Computed values

CuHfInZr [P4mm] / DFT (r2SCAN) / occupation n_5d per Hf atom: 3.2 / occupied Hf 5d band centre relative to EF: -2.00 eV / occupation n_4d per Zr atom: 3.2 / occupied Zr 4d band centre relative to EF: -1.73 eV / occupation n_3d per Cu atom: 9.6 / occupied Cu 3d band centre relative to EF: -3.48 eV
LaN₃TaZr [P2₁/m] / DFT (r2SCAN) / occupation n_5d per Ta atom: 3.2 / occupied Ta 5d band centre relative to EF: -3.54 eV / occupation n_2p per N atom: 4.0 / occupied N 2p band centre relative to EF: -4.34 eV